First-principles data

| crystal | space group | system | expt. | method | result |
|---|---|---|---|---|---|
| (0 0 1) intermetallic Nb2Sn5 surface | F222, No. 22 | - | - | r²SCAN+rVV10 | surface energy σ 0.41 J m-2 |
| barium copper iron oxide (Ba2CuFeO5) | P4/mmm, No. 123 | neutral V_{O} defect, O-rich | - | r²SCAN+U | formation enthalpy 1.34 eV |
| mercury cadmium oxide (HgCdO2) | C2/m, No. 12 | - | - | r²SCAN+rVV10 | magnetization M 0.00 Bohr magnetons per atom |
| intermetallic Cs2Cu6Au9 | P4/mmm, No. 123 | - | - | PBE | magnetization M 0.00 Bohr magnetons per atom |
| Si primary knock-on atom in Si under +2% strain | - | - | - | PBEsol with the dimer method | energy barrier to the displaced atom's return 0.810 eV |
| aluminum actinium oxide (AlAcO3) | Pm-3m, No. 221 | - | - | r2SCAN | compression modulus 203 GPa |
| Ti2CCl2 | R-3m, No. 166 | - | - | r²SCAN+rVV10 | sliding barrier ΔE_slide 1.18 meV/Å² |
| (1 0 1) intermetallic Zr2Rh surface | I4/mcm, No. 140 | - | - | PBE | surface energy σ 1.71 J m-2 |
| potassium hydrogen fluoride | Pnnm, No. 58 | - | KHF2 (α, I4/mcm): density 2.37 g/cm³ (relative density) | r2SCAN | mass per unit volume 2.02 g/cm3; energy relative to competing phases 16 meV per atom; cohesion energy 3.65 eV/atom |
| BPSe2S2 | C2, No. 5 | - | - | r²SCAN+rVV10 | shear modulus μ 28 GPa; tensile modulus 68 GPa |
| 40 µm thick 3C-GaN layer doped at 2 × 10¹⁵ cm⁻³ | - | - | - | PBE bands corrected to HSE06 with PBE electron-phonon scattering, in energy-diffusion and device equations | VBR 2900 V |
| indium rhodium vanadium oxide (InRh3V4O16) | P2/m, No. 10 | - | - | r2SCAN | mass per unit volume 4.95 g/cm3; cohesion energy 5.41 eV/atom |